Simulation summary

According to GGA-PBEsol, YScAg4 (Cmmm) has a calculated bandgap of 0.00 eV.
At the PBEsol+DMFT level, Hf5MoFe4 (P4/mmm) shows a largest local d moment surviving at long times in the paramagnet of 0.198 μ_B, a largest instantaneous d-shell magnetic moment of 1.771 μ_B and a mass enhancement m*/m of 1.279.
At the AM05 level, a film with its surfaces parallel to the (100) planes of WAgCu (approx. thickness 11 Å, Ru instead of the outermost Ag) shows a N(E) within ~0.2 eV of E_F of 0.682 states/eV per atom.
According to mTASK, the Cd_Au defect in Ca4AuAg2In (R-3m) (substituted fraction x = 1/4) has a N(E) within ~0.4 eV of E_F of 0.423 states/eV per atom.
According to HSE06, Y2Fe3Si (P63/mmc) has a N(E) within ~0.4 eV of E_F of 0.448 states/eV per atom, a spin polarization near E_F of -62.58 % and a maximum site-projected spin moment of 2.820 μ_B.
According to r²SCAN, the (10-11) surface of Ti2PdCu2Zn2 (R-3m) (3.6 Å film) has a calculated bandgap of 0.00 eV.
According to vdW-DF-C09, K substituting for Ba in Ba2Nb5O9 (P4/mmm) (1 in 4) has a N(E) within ~0.4 eV of E_F of 0.217 states/eV per atom.
According to HSE06, a MgPb4Se5(100) slab (C2/m) (slab thickness = 18.3 Å) has a conduction band minimum below the vacuum level of 3.31 eV.
According to rVV10, a 2D slab of MgMn2O8 (P-3m1) (3 monolayers) (remark: doubtful) has an electron band mass of 3.79 m₀.
At the LDA level, the Zn_Al[0] defect in Zn4Al3 (P63/m) (28-atom simulation cell) shows a N(E) within ~0.4 eV of E_F of 0.345 states/eV per atom.
At the HISS level, a Ni2AlP(010) slab (P21/c) (slab thickness = 5.4 Å) shows a calculated bandgap of 0.00 eV.
At the PBEsol+U level, the Cu_Cr defect in InCrBF6 (P1) (substituted fraction x = 1/4) shows a calculated widest band gap in the vicinity of the Fermi level of 1.887 eV and a calculated highest occupied to lowest unoccupied eigenvalue gap of 0.257 eV.
According to r²SCAN, CsZnAgS2 (Cmme) has a ΔE_f of -0.93 eV per atom.
At the HSE06+D3(BJ) level, the Sb_S[0] defect (6-fold site) in InSbSTe2 (P1) (30-atom simulation cell) shows a calculated widest band gap in the vicinity of the Fermi level of 0.332 eV and a calculated highest occupied to lowest unoccupied eigenvalue gap of 0.000 eV.
According to SevenNet-0 (machine-learned potential), the Si_As defect (site 4 of 4) in AlB3As4 (R3m) (substituted fraction x = 1/16) has a ΔE_sub of 0.75 eV.
According to r²SCAN+D3(BJ)-ATM, the N_C defect (next to 5 Al) in Al4Zr2C5 (R-3m) (substituted fraction x = 1/15) has a N(E) within ~0.4 eV of E_F of 0.090 states/eV per atom.